Calculated properties

| Formula | Symmetry | System | Functional | Remark | Result |
|---|---|---|---|---|---|
| hydroxylated monoclinic HfO2 (-111) facet with 2.3 terminal OH and 2.3 μ-OH groups per nm² | - | C atom (in C2H6Al; bonded to 3 H and Al) of the adsorbed product of the step O-H* + AlMe3 → O-AlMe2* + CH4, adsorbate coverage of 0.76 per nm² | r2SCAN ΔSCF on r2SCAN+rVV10 geometries | its lab check passed, but had no case like this; the product may have lower forms | core-level C 1s binding energy (from the vacuum level of the adsorbate-free surface, calibrated to one measured line) 288.36 eV |
| hydroxylated (001) face of anatase-phase TiO2 bearing 4.7 terminal OH groups per square nanometer | - | O atom (in C4H10AlO; bonded to C and Al; accepting an H bond from O) of the adsorbed product of the step O-H* + AlMe2(OiPr) → O-AlMe(OiPr)* + CH4, adsorbate coverage of 0.78 per nm² | PBEsol ΔSCF on r2SCAN+rVV10 geometries | its lab check passed, but had no case like this; the real surface's full reconstruction is left out; the product may have lower forms | core-level O 1s binding energy (from the vacuum level of the adsorbate-free surface, calibrated to one measured line) 537.00 eV; core-level O 1s binding-energy shift (relative to the substrate's own line) 1.32 eV |
| wurtzite GaN | P63mc | Li on Ga's site next to P on N's site, charge +1, spin 1/2, about C1 symmetry, nucleus: P with 1 N at 1.75 Å, 1 Li at 2.28 Å and 2 Ga at 2.32 to 2.33 Å, part of the defect and with the most spin | r2SCAN on HSE06 geometries | this charge is never the stable one | net spin on the atom (in its Voronoi cell) 0.436 electrons |
| surface dissociation step SiHI3* + * → SiHI2* + I* on Co/Si-terminated CoSi2(110) | - | - | harmonic transition-state theory on optB88-vdW//rev-vdW-DF2 | the same calculation in rev-vdW-DF2 missed its lab check on barriers; an earlier saddle may be higher; it probably has a faster way to split; no saddle, and the path may rise further | log10 of the forward rate constant in s⁻¹ (200 °C) 10.6; log10 of the forward rate constant in s⁻¹ (300 °C) 11.0; log10 of the forward rate constant in s⁻¹ (400 °C) 11.2; log10 of the backward rate constant in s⁻¹ (300 °C, per site at unit coverages) -0.2; log10 of the reaction probability per collision from the gas (300 °C) 0.0 |
| Si dangling bond (three O back bonds) near the interface of SiO2 with the polar faces of 4H-SiC | - | 4.6 Å into the amorphous SiO2 from interface 1, the Si face, (0001), of 4H-SiC against SiO2, total charge 0, reaction: Si-H + H2S → Si-SH + H2 | r2SCAN+rVV10 | one path at one site in one model; an end point may not be fully relaxed; the path dips below its end; the products have a lower arrangement; not checked against measurements | energy of the final state relative to the neutral passivated site alone and H2S in the gas -0.35 eV |
| amorphous 3:1:1 indium-gallium-zinc oxide | - | O atom (bonded to 3 In; 2.90 Å from the defect) (the lower in shift of 2 such) at interstitial H (charge -1; as H on metal; nearest metals In at 1.8 Å, In at 2.2 Å, In at 2.8 Å, Ga at 3.6 Å and In at 3.6 Å) | DFT (r2SCAN) | not checked against measurements; a learned potential made the glass; the structure isn't a minimum in HSE06; usually not the lowest form at this charge; includes a lasting rearrangement of the glass; without the cell's charged background, about 0.2 eV higher per unit of positive charge; with the core hole its sign may differ | initial-state O 1s binding-energy shift (relative to its element's mean in the defect-free film) -0.47 eV; initial-state O 1s binding-energy shift (relative to the same atom without the defect) 0.20 eV |
| clean Ni(111) single-crystal surface | - | ordered monolayer of the thiol C6HF5S (R-SH → RS* + ½ H2, R = pentafluorophenyl) | optB88-vdW on rev-vdW-DF2 geometries | not checked against measurements; a small difference, which magnifies errors | reaction energy per added molecule (on going from 3.21 to 3.85 per nm², negative if favourable) -1.5 eV |
| NH3 on the hfac-covered Ir(211) surface (1.6 hfac nm⁻²) | - | 1.82 nm² cell, hfac: hexafluoroacetylacetonate | RPBE//rev-vdW-DF2 | the same calculation in rev-vdW-DF2 missed its lab check on clean surfaces; the clean surface's cell may differ in width | change in adsorption energy from the clean surface (positive if weaker) -0.30 eV |
| the aqueous cleavage of the Si-Si bond of SiH(SiH3)F-SiH3 (a cluster model of silicon) by water (helped by NH3) | - | 3 further explicit waters, etchant at 1 mol/L, associative path | LC-ωPBE-D3(BJ)/SMD//B3LYP-D4 | this method missed its lab check; the change with temperature is unreliable | log10 of the Eyring rate per bond in s⁻¹ (80 °C, 1 mol/L of etchant) 2.2 |
| gaseous SiF3O | - | name: trifluorosiloxy radical | binary-encounter-Bethe (BEB) theory on G0W0 levels//ωB97X-D3(BJ) | not checked against measurements | total electron-impact ionization cross section at 200 eV 6.23 Å²; total electron-impact ionization cross section at 500 eV 4.12 Å²; total electron-impact ionization cross section at 1000 eV 2.63 Å² |
| Cd2Cu9Ca | P4/mbm | r2SCAN-relaxed structure | r2SCAN + Boltzmann transport with a constant mean free path | not checked against measurements | transverse orbital magnetoresistance Δρ/ρ (averaged over three axes, with field times mean free path at 100 T nm) 9.1 %; transverse orbital magnetoresistance Δρ/ρ (averaged over three axes, with field times mean free path at 1000 T nm) 120 %; longitudinal orbital magnetoresistance Δρ/ρ (averaged over three axes, with field times mean free path at 100 T nm) 5.0 %; longitudinal orbital magnetoresistance Δρ/ρ (averaged over three axes, with field times mean free path at 1000 T nm) 48 % |
| addition reaction RuO4 + H2S → RuO3(OH)(SH) in the gas phase | - | - | PBE0-D3(BJ)//ωB97X-D3(BJ) | not checked against measurements; a species has a lower, rearranged form; a ground state's spin is unsure | reaction enthalpy at 298 K 47.7 kJ/mol |
| periclase (MgO) | - | nearest-neighbor F_O–V_Mg pair, charge +2, spin 3/2, about C2v symmetry, nucleus: Mg with 6 O at 2.00 to 2.25 Å, 2.25 Å from the atom with the most spin, mean of 2 alike | DD-PBE0 on HSE06 geometries | HSE06, which gave the structure, may spread the hole too far | quadrupole coupling eQVzz/h of ²⁵Mg 6.79 MHz; net spin on the atom (in its Voronoi cell) 0.008 electrons |
| gas-phase dissociation ScH(OiPr)2 → ScH(OiPr) + OiPr | - | - | r2SCAN-D4//ωB97X-D3(BJ) | not checked against measurements | bond dissociation energy at 0 K 4.93 eV |
| Ge(100)-(2×1) surface made up of H–Ge–Ge–OH dimers with all OH groups on one side of the row | - | band of the Ge-O stretch of OH bonded to Ge (2 modes per cell) at the reacting site after the step O-H* + MoO2Cl2 → O-MoO2Cl* + HCl, computational cell 1.3 nm² in area | DFT (PBEsol) | the product may have lower forms | harmonic wavenumber (intensity-weighted mean) 591 cm-1 |
| amorphous InGaZnO4 with 6.9 OH per nm² | - | band of the antisymmetric deformation of CH3 bonded to Al (4 modes per cell) at the reacting site after the step O-H* + AlMe3 → O-AlMe2* + CH4, 1.2 nm² cell | DFT (PBEsol) | not checked against measurements; one small patch, and a learned potential made the glass; the product may have lower forms | infrared intensity (per cell, field normal to the surface) 3.4 km/mol |
| adsorbed CH2 on Rh(111) with preadsorbed CH2CHCH2 at 3.0 per nm² | - | slab area 1.01 × 10⁻¹⁴ cm² per cell | rev-vdW-DF2 | - | shortest bond from adsorbate C to surface Rh 2.01 Å; shortest bond from adsorbate H to surface Rh 1.79 Å; longest C-H bond length within the adsorbate 1.22 Å |
| amorphous 1:4:1 indium-gallium-zinc oxide | - | Zn atom (bonded to 4 O at 1.93 to 2.15 Å), non-defective cell, melt-quench realization 3 | LAK on r2SCAN geometries | such values missed their lab check; a learned potential made the glass | quadrupole coupling C_Q of ⁶⁷Zn 30.4 MHz |
| gas-phase intermediate of the ligand exchange WCl6 + Al(N(CH3)2)3 → W(N(CH3)2)Cl5 + Al(N(CH3)2)2Cl | - | in the singlet state, with the new bonds and those yet to be cleaved | ωB97X-D3(BJ) | - | W-Cl distance (bond that the reaction breaks) 2.60 Å; W-Cl Mayer bond order (bond that the reaction breaks) 0.60; Al-N distance (bond that the reaction breaks) 1.97 Å; Al-N Mayer bond order (bond that the reaction breaks) 0.59; W-N distance (bond that the reaction forms) 2.28 Å; W-N Mayer bond order (bond that the reaction forms) 0.62 |
| transition state of the gas-phase protolysis Ru(acac)2(CO)2 + HCl → Ru(acac)Cl(CO)2 + Hacac | - | singlet path; Hacac: acetylacetone (enol), acac: acetylacetonate | ωB97X-V | - | Ru-O distance (breaking bond) 2.17 Å; Ru-O Mayer bond order (breaking bond) 0.44; H-Cl distance (breaking bond) 1.78 Å; H-Cl Mayer bond order (breaking bond) 0.32; Ru-Cl distance (forming bond) 3.09 Å; Ru-Cl Mayer bond order (forming bond) 0.32 |
| third transition state in the aqueous cleavage of the Si-Ge bond of SiH(GeH3)2-GeH3 (a cluster model of SiGe) by F⁻ with NH4⁺ | - | 3 further explicit waters, etchant at 1 mol/L, its parts already together, associative path; at this point: Si-O forms and H transfer | B3LYP-D4/C-PCM | - | Si-Ge distance (bond to the leaving group) 4.323 Å; magnitude of the imaginary frequency 1121 cm-1; Si-O distance (forming bond) 2.027 Å; angle between the forming bond and the bond to the leaving group 41 degrees |
| layered hexagonal (held flat) AlN with Mg on 12.5% of the cation sites and Zr on 12.5% of the cation sites, with the dopants confined to every second basal plane | - | Al36Mg6Zr6N48 periodic cell, no epitaxial constraint, relaxed lattice | DFT (PBEsol) | not checked against measurements | lattice constant a 3.397 Å; lattice constant c 4.270 Å |
| Pd(111) with adsorbed ClF3 and no other surface species or termination layer | - | coverage 0.95 per nm², reacted: split into Cl (on Pd) and 3 × F (on Pd), 3 Cl-F bonds opened | rev-vdW-DF2 | the same calculation in r2SCAN+rVV10 missed its lab check | reactive adsorption energy from the gas (negative if exothermic) -5.79 eV |
| otherwise clean AlAs(110) | - | reaction SiH3* → SiH2* + H* (decomposition of an adsorbed fragment; the group's H moves to a surface Al atom that is two bonds from its site, and its Si atom bonds to a surface As atom that is three or more bonds from its site) at two bonded surface atoms (Al-SiH3 and As-H), simulation box cross-sectional area: 1.36 nm2 | transition-state theory on RPBE//r2SCAN+rVV10 | r2SCAN+rVV10 missed its lab check on barriers | log10 of the rate constant of crossing the barrier in s⁻¹ (400 °C) 4.8; log10 of the rate constant of crossing the barrier in s⁻¹ (550 °C) 6.0; log10 of the rate constant of crossing the barrier in s⁻¹ (700 °C) 6.9 |
| Si_Ni defect 1.4 Å beneath the Al-terminated (100) surface of NiAl | - | - | rev-vdW-DF2 | this method missed its lab check on pure metals; metastable, as the impurity lies over 1 eV lower away from the site | segregation energy (from the like site 4.3 Å deep, negative if this site is favored) -0.32 eV |
| splitting of Si(CH3)(NH2)2-NHSiH3 (model cluster for SiCN) at its Si–N bond by the HF2⁻ anion together with the NH4⁺ cation in aqueous medium | - | associative mechanism, 3 additional explicit waters, preformed etchant complex at 1 mol/L | ωB97M-V/C-PCM//B3LYP-D4 | this method missed its lab check | Gibbs energy of the third intermediate relative to the separated reactants (adduct, 25 °C) -27.5 kJ/mol; Gibbs energy of the fourth transition state relative to the separated reactants (H transfer, 25 °C) -1.4 kJ/mol; Gibbs energy of the fourth intermediate relative to the separated reactants (adduct, 25 °C) 0.8 kJ/mol; Gibbs energy of the fifth transition state relative to the separated reactants (H transfer, 25 °C) 17.1 kJ/mol; Gibbs energy of the fifth intermediate relative to the separated reactants (adduct, 25 °C) 8.7 kJ/mol; Gibbs energy of the sixth transition state relative to the separated reactants (Si-N breaks, 25 °C) 7.3 kJ/mol |
| amorphous SiO2 with 4.1 OH/nm² | - | band of the Si-O stretch of OH bonded to Si (mixed with the motion of the slab's own bonds; the lower in wavenumber of 2 such; 4 modes per cell) at the reacting site before the step O-H* + SiMe2(NMe2)2 → O-SiMe(NMe2)2* + CH4, computational cell 1.5 nm² in area | r2SCAN+rVV10 | such values missed their lab check in r2SCAN+rVV10; one small patch, and a learned potential made the glass | harmonic wavenumber of the band's lowest mode 917 cm-1; harmonic wavenumber of the band's highest mode 998 cm-1; harmonic wavenumber (as seen by a field normal to the surface) 992 cm-1; harmonic wavenumber (as seen by a field parallel to the surface) 952 cm-1 |
| rock salt AlN with Ca on 25% of the cation sites and Sn on 25% of the cation sites | - | stress-free, one quasi-random Al24Ca12Sn12N48 cell | DFT (r2SCAN) | the same calculation in r2SCAN+rVV10 missed its lab check | energy relative to the wurtzite phase 244.7 meV per formula unit |
| amorphous gallium-zinc oxide (2:1 Ga:Zn) | - | O atom (bonded to 2 Ga and 1 Zn; 2.85 Å from the defect) at an O vacancy (charge 0; the missing O was bonded to 2 Ga and 1 Zn; nearest metals Ga at 1.4 Å, Ga at 1.5 Å, Zn at 2.1 Å, Zn at 3.1 Å and Ga at 3.1 Å) | HSE06 on r2SCAN geometries | such values missed their lab check; a learned potential made the glass | quadrupole coupling C_Q of ¹⁷O 5.27 MHz |
| (01-12)-oriented InF3 surface | - | ligand transfer F* + AlCl(CH3)2 → CH3* + AlFCl(CH3), which hands CH3 to a top In atom (originally bonded to 6 F; already with 1 CH3 in place of as many F), periodic surface cell, 1.17 nm² in area | ωB97M-V//r2SCAN+rVV10 | not checked against measurements; other bonds change too | reaction energy (from the separated reactants to the separated products) -0.10 eV; reaction energy (from the separated reactants to the adsorbed products, before desorption) -2.13 eV; desorption energy of the gaseous product 2.02 eV |
| AlSb | F-43m | recoil event initiated on the aluminum sublattice, PKA bonded to 4 Sb, 144-atom supercell, T = 0 K, recoil about 3° off [111] and 3° from the direction to a bonded neighbor, impact parameter 0.1 Å with the Sb atom 2.7 Å ahead, single trajectory at a PKA energy of 13.1 eV | r2SCAN molecular dynamics | - | distance of the struck atom from its site (at 3.5 fs) 0.34 Å; distance of the struck atom from its site (at 4.69 fs) 0.45 Å; distance of the struck atom from its site (at 7.2 fs) 0.67 Å; distance of the struck atom from its site (at 11.94 fs) 0.98 Å; distance of the struck atom from its site (at 15.8 fs) 1.04 Å; distance of the struck atom from its site (at 24.23 fs) 0.68 Å |
| amorphous 4:1:1 indium-gallium-zinc oxide | - | O atom (bonded to 4 In; 2.99 Å from the defect) at an O vacancy with one H 3.5 Å away (charge -1; as H on metal; the missing O was bonded to 2 In and 1 Ga; the metals nearest to the vacant site are In at 1.7 Å, In at 1.8 Å, In at 2.1 Å, In at 3.0 Å and In at 3.6 Å) | DFT (r2SCAN) | such values missed their lab check; a learned potential made the glass; it may ionize in a larger cell; metals trap two of the electrons, and in HSE06 such forms are almost never as stable as charge +1 | quadrupole coupling C_Q of ¹⁷O 2.11 MHz; field-gradient asymmetry η 0.76 |